Computed values

crystal  space group  system  functional  remark  result  expt.
Pt3Au  P4/mmm  (110) surface, 5.9 Å film  vdW-DF3-opt1  -  work function 5.8 eV  -
tetragonal niobium selenide Nb2Se  P4/nmm, #129  2D form, 2-layer stack  rev-vdW-DF2  -  density of states within about 0.2 eV of the Fermi level 0.660 states/eV per atom  -
1T-hafnium diselenide  -  substitutional Ru on the Hf site, 25% Ru doping  rVV10  doubtful: the moment doesn't fit the electron count, so bands are partly filled on this k-mesh  calculated widest gap near the Fermi level 0.287 eV; calculated gap between filled and empty levels 0.000 eV  undoped HfSe2 (P-3m1): band gap = 1.1 eV
rhombohedral Mg-Au-Cu-Sn compound Mg2Au4CuSn  R-3m, #166  neutral Mg antisite on the Sn site, 32-atom supercell, referenced to the pure elements  PBEsol  -  formation energy -0.9 eV  -